When Pb2Fe2OS2F2 in I4/mmm (on the lattice of Ba2Fe2OS2F2) is calculated with DFT-LDA, the net magnetic moment is 0.87 μB per atom.

We ran mBEEF on MnGaSn in I4mm (+1% equibiaxial strain in (001)) and found that its net magnetic moment is 0.00 μB per atom.